{"compound": "initially bare Mo(100), then modified (added N: 10.1 per nm²)", "system": "recoil ejection of Mo from the surface, kick along the outward normal to the Mo atom, which has 9 Mo-Mo and 4 Mo-N bonds to the surface and lies 0.25 Å below the highest atom, 0.79 nm² cell at 0 K, one trajectory after a recoil of 7.634 eV", "method": "r²SCAN molecular dynamics", "mag. moment on the Mo (atomic spheres, 176.58 fs) [μB]": 4.54, "mag. moment on the Mo (atomic spheres, 227.11 fs) [μB]": 4.56}